Relaxed structures from a DFT study of SiI2N(CH3)2 adsorbed on Mo/Si-terminated tetragonal MoSi2(110)

They can include metastable forms and reference structures, such as a clean host or a free molecule. Learned potentials proposed many of the starting structures, and made any amorphous part.

A slab (C2H6I2Mo28NSi57), relaxed in rev-vdW-DF2 with the first 42 atoms held:
96
Lattice="12.0174 0 0 -6.0044 10.4182 0 0 0 25" pbc="T T F"
Si 10.746 0.245 6
Mo 8.155 0.744 6
Si 5.564 1.243 6
Si 3.021 1.733 6
Mo 0.43 2.232 6
Si 9.857 2.732 6
Si 7.314 3.222 6
Mo 4.723 3.721 6
Si 2.132 4.22 6
Si -0.411 4.71 6
Mo -3.002 5.209 6
Si 6.424 5.708 6
Si 3.881 6.198 6
Mo 1.29 6.697 6
Si -1.301 7.197 6
Si -3.844 7.686 6
Mo 5.583 8.186 6
Si 2.992 8.685 6
Si 0.449 9.175 6
Mo -2.142 9.674 6
Si -4.733 10.173 6
Mo 0 0 8.274
Si 9.426 0.499 8.274
Si 6.884 0.989 8.274
Mo 4.293 1.488 8.274
Si 1.702 1.988 8.274
Si -0.841 2.477 8.274
Mo 8.585 2.977 8.274
Si 5.994 3.476 8.274
Si 3.451 3.966 8.274
Mo 0.86 4.465 8.274
Si -1.731 4.964 8.274
Si 7.744 5.454 8.274
Mo 5.153 5.953 8.274
Si 2.562 6.452 8.274
Si 0.019 6.942 8.274
Mo -2.572 7.441 8.274
Si 6.854 7.941 8.274
Si 4.312 8.431 8.274
Mo 1.721 8.93 8.274
Si -0.871 9.429 8.274
Si -3.413 9.919 8.274
Mo 8.159 0.748 10.506
Mo 0.432 2.248 10.537
Mo 4.731 3.717 10.53
Mo -3.001 5.207 10.52
Si 3.871 6.196 10.55
Mo 1.278 6.692 10.508
Mo 5.579 8.168 10.541
Mo -2.14 9.688 10.525
Si 10.747 0.245 10.569
Si 5.574 1.241 10.576
Si 3.016 1.726 10.576
Si 9.863 2.731 10.576
Si 7.326 3.222 10.561
Si 2.12 4.225 10.552
Si -0.421 4.714 10.583
Si 6.439 5.705 10.557
Si -1.304 7.196 10.566
Si -3.847 7.688 10.579
Si 2.992 8.689 10.563
Si 0.447 9.178 10.556
Si -4.737 10.165 10.57
Mo 8.592 2.98 12.72
Si 3.44 3.916 12.724
Mo -2.571 7.439 12.717
Mo 1.712 8.933 12.707
Mo 6.009 10.408 12.722
Si 9.405 0.516 12.83
Si 6.935 0.986 12.812
Mo 4.308 1.493 12.788
Si 1.656 1.939 12.826
Si 6.027 3.473 12.801
Mo 0.915 4.479 12.778
Si -1.748 4.965 12.849
Si 7.764 5.453 12.845
Mo 5.092 5.912 12.771
Si 2.548 6.515 12.757
Si 0.03 6.956 12.826
Si 4.325 8.455 12.844
Si -0.894 9.383 12.814
Si -3.393 9.879 12.83
Si -0.801 2.478 12.871
Si 6.81 7.931 12.884
Si 4.43 5.352 15.018
I 1.814 4.731 15.532
I 4.432 1.538 15.575
H 6.93 5.978 15.734
N 5.135 5.221 16.568
C 6.562 5.54 16.673
H 7.146 4.628 16.887
H 6.729 6.268 17.485
H 3.544 4.404 17.697
C 4.598 4.679 17.807
H 5.159 3.774 18.099
H 4.689 5.423 18.618

A slab (C2H6I2Mo28NSi57), relaxed in rev-vdW-DF2 with the first 42 atoms held:
96
Lattice="12.0174 0 0 -6.0044 10.4182 0 0 0 25" pbc="T T F"
Si 10.746 0.245 6
Mo 8.155 0.744 6
Si 5.564 1.243 6
Si 3.021 1.733 6
Mo 0.43 2.232 6
Si 9.857 2.732 6
Si 7.314 3.222 6
Mo 4.723 3.721 6
Si 2.132 4.22 6
Si -0.411 4.71 6
Mo -3.002 5.209 6
Si 6.424 5.708 6
Si 3.881 6.198 6
Mo 1.29 6.697 6
Si -1.301 7.197 6
Si -3.844 7.686 6
Mo 5.583 8.186 6
Si 2.992 8.685 6
Si 0.449 9.175 6
Mo -2.142 9.674 6
Si -4.733 10.173 6
Mo 0 0 8.274
Si 9.426 0.499 8.274
Si 6.884 0.989 8.274
Mo 4.293 1.488 8.274
Si 1.702 1.988 8.274
Si -0.841 2.477 8.274
Mo 8.585 2.977 8.274
Si 5.994 3.476 8.274
Si 3.451 3.966 8.274
Mo 0.86 4.465 8.274
Si -1.731 4.964 8.274
Si 7.744 5.454 8.274
Mo 5.153 5.953 8.274
Si 2.562 6.452 8.274
Si 0.019 6.942 8.274
Mo -2.572 7.441 8.274
Si 6.854 7.941 8.274
Si 4.312 8.431 8.274
Mo 1.721 8.93 8.274
Si -0.871 9.429 8.274
Si -3.413 9.919 8.274
Mo 8.145 0.741 10.524
Mo 0.427 2.217 10.527
Mo 4.723 3.731 10.526
Mo -3.005 5.213 10.512
Mo 1.285 6.706 10.525
Mo 5.6 8.183 10.507
Si 2.99 8.685 10.543
Mo -2.141 9.672 10.526
Si 10.746 0.245 10.568
Si 5.565 1.244 10.581
Si 3.021 1.73 10.572
Si 9.852 2.738 10.565
Si 7.306 3.224 10.571
Si 2.126 4.213 10.562
Si -0.415 4.711 10.565
Si 6.432 5.706 10.571
Si 3.881 6.195 10.569
Si -1.296 7.196 10.581
Si -3.835 7.686 10.564
Si 0.437 9.178 10.566
Si -4.724 10.171 10.572
Mo 4.289 1.486 12.726
Mo 8.579 2.991 12.717
Mo 0.853 4.454 12.714
Mo -2.568 7.445 12.726
Si 4.329 8.424 12.696
Si 9.397 0.558 12.8
Si 1.673 1.988 12.839
Si -0.828 2.509 12.813
Si 5.958 3.465 12.845
Si 3.455 3.924 12.814
Si -1.761 4.977 12.825
Si 7.76 5.469 12.831
Mo 5.119 5.98 12.772
Si 2.516 6.406 12.809
Si 6.864 7.937 12.806
Mo 1.802 8.915 12.774
Si -3.397 9.916 12.842
Mo 5.966 10.401 12.775
Si 6.916 0.986 12.879
Si 0.06 6.936 12.873
Si -0.874 9.428 12.852
Si 2.668 8.749 15.075
I 4.375 6.387 15.526
I 5.11 10.283 15.525
H 0.068 9.17 15.791
N 1.978 8.865 16.636
C 0.54 9.079 16.779
H 0.071 8.233 17.313
H 0.339 10.005 17.347
H 3.751 8.568 17.739
C 2.678 8.73 17.903
H 2.282 7.873 18.477
H 2.554 9.641 18.515

A slab (C2H6I2Mo28NSi57), relaxed in rev-vdW-DF2 with the first 42 atoms held:
96
Lattice="12.0174 0 0 -6.0044 10.4182 0 0 0 25" pbc="T T F"
Si 10.746 0.245 6
Mo 8.155 0.744 6
Si 5.564 1.243 6
Si 3.021 1.733 6
Mo 0.43 2.232 6
Si 9.857 2.732 6
Si 7.314 3.222 6
Mo 4.723 3.721 6
Si 2.132 4.22 6
Si -0.411 4.71 6
Mo -3.002 5.209 6
Si 6.424 5.708 6
Si 3.881 6.198 6
Mo 1.29 6.697 6
Si -1.301 7.197 6
Si -3.844 7.686 6
Mo 5.583 8.186 6
Si 2.992 8.685 6
Si 0.449 9.175 6
Mo -2.142 9.674 6
Si -4.733 10.173 6
Mo 0 0 8.274
Si 9.426 0.499 8.274
Si 6.884 0.989 8.274
Mo 4.293 1.488 8.274
Si 1.702 1.988 8.274
Si -0.841 2.477 8.274
Mo 8.585 2.977 8.274
Si 5.994 3.476 8.274
Si 3.451 3.966 8.274
Mo 0.86 4.465 8.274
Si -1.731 4.964 8.274
Si 7.744 5.454 8.274
Mo 5.153 5.953 8.274
Si 2.562 6.452 8.274
Si 0.019 6.942 8.274
Mo -2.572 7.441 8.274
Si 6.854 7.941 8.274
Si 4.312 8.431 8.274
Mo 1.721 8.93 8.274
Si -0.871 9.429 8.274
Si -3.413 9.919 8.274
Mo 8.147 0.752 10.512
Si 3.034 1.729 10.549
Mo 0.436 2.232 10.513
Si 9.835 2.731 10.54
Mo 4.725 3.718 10.516
Mo 9.009 5.196 10.534
Mo 1.288 6.678 10.527
Mo 5.588 8.207 10.545
Mo -2.141 9.673 10.515
Si 10.738 0.251 10.557
Si 5.569 1.238 10.567
Si 7.3 3.223 10.579
Si 2.14 4.219 10.579
Si -0.414 4.715 10.572
Si 6.425 5.715 10.581
Si 3.885 6.199 10.572
Si -1.301 7.198 10.573
Si -3.846 7.686 10.584
Si 2.993 8.68 10.567
Si 0.448 9.166 10.56
Si -4.719 10.174 10.563
Mo 4.299 1.477 12.71
Si -0.865 2.525 12.688
Mo 5.155 5.959 12.729
Mo -2.57 7.446 12.728
Mo 1.719 8.925 12.706
Mo -0.028 0.091 12.783
Si 9.391 0.447 12.782
Si 6.9 0.955 12.825
Si 1.746 1.965 12.764
Mo 8.617 2.948 12.773
Si 5.969 3.476 12.844
Si 3.511 3.961 12.826
Mo 0.866 4.426 12.776
Si -1.763 5.013 12.825
Si 2.539 6.465 12.825
Si 0.052 6.94 12.841
Si -0.881 9.427 12.826
Si 7.774 5.447 12.868
Si 6.821 7.973 12.884
Si 4.337 8.418 12.87
Si -3.389 9.917 12.853
Si -0.349 0.954 15.057
I 9.244 2.376 15.534
I 0.918 3.72 15.533
H -5.138 9.06 15.814
N -0.049 0.357 16.635
C -5.298 9.534 16.792
H -4.314 9.728 17.255
H 6.164 8.827 17.433
H -0.84 1.981 17.727
C -0.294 1.045 17.892
H 0.659 1.287 18.396
H 11.128 0.409 18.57

A slab (C2H6I2Mo28NSi57), relaxed in rev-vdW-DF2 with the first 42 atoms held:
96
Lattice="12.0174 0 0 -6.0044 10.4182 0 0 0 25" pbc="T T F"
Si 10.746 0.245 6
Mo 8.155 0.744 6
Si 5.564 1.243 6
Si 3.021 1.733 6
Mo 0.43 2.232 6
Si 9.857 2.732 6
Si 7.314 3.222 6
Mo 4.723 3.721 6
Si 2.132 4.22 6
Si -0.411 4.71 6
Mo -3.002 5.209 6
Si 6.424 5.708 6
Si 3.881 6.198 6
Mo 1.29 6.697 6
Si -1.301 7.197 6
Si -3.844 7.686 6
Mo 5.583 8.186 6
Si 2.992 8.685 6
Si 0.449 9.175 6
Mo -2.142 9.674 6
Si -4.733 10.173 6
Mo 0 0 8.274
Si 9.426 0.499 8.274
Si 6.884 0.989 8.274
Mo 4.293 1.488 8.274
Si 1.702 1.988 8.274
Si -0.841 2.477 8.274
Mo 8.585 2.977 8.274
Si 5.994 3.476 8.274
Si 3.451 3.966 8.274
Mo 0.86 4.465 8.274
Si -1.731 4.964 8.274
Si 7.744 5.454 8.274
Mo 5.153 5.953 8.274
Si 2.562 6.452 8.274
Si 0.019 6.942 8.274
Mo -2.572 7.441 8.274
Si 6.854 7.941 8.274
Si 4.312 8.431 8.274
Mo 1.721 8.93 8.274
Si -0.871 9.429 8.274
Si -3.413 9.919 8.274
Mo 8.153 0.747 10.508
Mo 0.429 2.225 10.501
Si 9.861 2.736 10.546
Mo 4.723 3.72 10.507
Mo -3 5.225 10.514
Mo 5.583 8.183 10.506
Mo -2.147 9.662 10.517
Si 10.736 0.244 10.554
Si 5.567 1.244 10.56
Si 3.019 1.734 10.553
Si 7.31 3.226 10.551
Si 2.133 4.216 10.591
Si -0.411 4.707 10.585
Si 6.43 5.704 10.555
Si 3.88 6.197 10.579
Mo 1.292 6.701 10.611
Si -1.299 7.199 10.59
Si -3.853 7.688 10.577
Si 2.989 8.688 10.595
Si 0.458 9.179 10.586
Si -4.731 10.169 10.551
Mo 4.287 1.484 12.703
Mo 8.588 2.995 12.688
Mo 5.179 5.938 12.709
Mo -6.001 10.412 12.693
Si 9.42 0.544 12.799
Si 6.909 1.032 12.8
Si 1.687 1.938 12.787
Si -0.847 2.426 12.79
Si 5.979 3.473 12.812
Si 3.485 3.95 12.819
Mo 0.833 4.363 12.778
Si -1.763 4.928 12.801
Si 7.755 5.433 12.809
Mo -2.597 7.448 12.797
Si 6.817 7.932 12.821
Si 4.356 8.416 12.794
Mo 1.742 9.026 12.826
Si -0.893 9.461 12.782
Si -3.404 9.943 12.803
Si -0.037 6.947 12.946
Si 2.648 6.393 12.998
Si 1.358 7.064 14.847
N 1.74 8.896 15.085
H 3.808 8.469 15.39
H -0.316 9.383 15.395
I 0.722 4.137 15.559
I -2.601 7.339 15.575
H 6.845 0.297 15.714
H 3.335 10.168 15.691
C 3.018 9.116 15.799
C 0.673 9.629 15.806
H 2.901 8.889 16.872
H 0.676 9.356 16.876

A slab (C2H6I2Mo28NSi57), relaxed in rev-vdW-DF2 with the first 42 atoms held:
96
Lattice="12.0174 0 0 -6.0044 10.4182 0 0 0 25" pbc="T T F"
Si 10.746 0.245 6
Mo 8.155 0.744 6
Si 5.564 1.243 6
Si 3.021 1.733 6
Mo 0.43 2.232 6
Si 9.857 2.732 6
Si 7.314 3.222 6
Mo 4.723 3.721 6
Si 2.132 4.22 6
Si -0.411 4.71 6
Mo -3.002 5.209 6
Si 6.424 5.708 6
Si 3.881 6.198 6
Mo 1.29 6.697 6
Si -1.301 7.197 6
Si -3.844 7.686 6
Mo 5.583 8.186 6
Si 2.992 8.685 6
Si 0.449 9.175 6
Mo -2.142 9.674 6
Si -4.733 10.173 6
Mo 0 0 8.274
Si 9.426 0.499 8.274
Si 6.884 0.989 8.274
Mo 4.293 1.488 8.274
Si 1.702 1.988 8.274
Si -0.841 2.477 8.274
Mo 8.585 2.977 8.274
Si 5.994 3.476 8.274
Si 3.451 3.966 8.274
Mo 0.86 4.465 8.274
Si -1.731 4.964 8.274
Si 7.744 5.454 8.274
Mo 5.153 5.953 8.274
Si 2.562 6.452 8.274
Si 0.019 6.942 8.274
Mo -2.572 7.441 8.274
Si 6.854 7.941 8.274
Si 4.312 8.431 8.274
Mo 1.721 8.93 8.274
Si -0.871 9.429 8.274
Si -3.413 9.919 8.274
Mo 8.152 0.747 10.513
Mo 0.415 2.235 10.526
Mo 4.723 3.699 10.534
Mo 9.013 5.205 10.506
Mo 1.286 6.694 10.521
Mo 5.582 8.196 10.518
Mo -2.133 9.692 10.533
Si 10.733 0.245 10.563
Si 5.57 1.241 10.57
Si 3.028 1.733 10.591
Si 9.855 2.732 10.565
Si 7.315 3.223 10.567
Si 2.132 4.228 10.583
Si -0.424 4.715 10.563
Si 6.428 5.711 10.559
Si 3.884 6.2 10.559
Si -1.297 7.192 10.568
Si -3.842 7.684 10.562
Si 2.998 8.684 10.568
Si 0.453 9.173 10.565
Si -4.735 10.168 10.581
Mo 8.586 2.974 12.72
Mo 5.164 5.961 12.704
Mo -2.567 7.43 12.713
Mo 1.727 8.931 12.716
Si 9.417 0.492 12.816
Si 6.923 0.986 12.815
Mo 4.308 1.484 12.84
Si 1.616 2.01 12.765
Si -0.867 2.48 12.834
Si 5.998 3.501 12.818
Si 3.503 4.001 12.838
Mo 0.867 4.476 12.762
Si -1.743 4.963 12.816
Si 7.775 5.45 12.816
Si 2.561 6.488 12.813
Si 0.045 6.956 12.831
Si 6.841 7.915 12.808
Si 4.341 8.409 12.831
Si -0.869 9.398 12.816
Si -3.373 9.868 12.835
Mo -5.995 10.408 12.758
Si 2.637 1.785 14.843
N 4.312 1.477 15.41
H 4.789 3.538 15.635
I 1.556 4.247 15.579
H -1.943 9.792 15.604
I -5.229 10.308 15.579
H 6.146 2.407 15.908
H -0.293 10.397 15.924
C 4.638 0.19 16.056
C 5.066 2.566 16.063
H 4.417 0.238 17.137
H 4.862 2.574 17.148
